Compound  Symmetry  Functional  Remark  E_surf [J m⁻²]
tetragonal Pt₂BaS₃(201)  P4₁2₁2, #92  DFT (r2SCAN)  may be polar  0.91
XA-type CoFe₂Si(111)  -  DFT (r2SCAN)  -  2.56
rhombohedral CoFe₆(101̄1)  R3̄m, #166  DFT (r2SCAN)  -  2.77
tetragonal Fe₇Mn(112)  I4/mmm, #139  DFT (r2SCAN)  -  2.38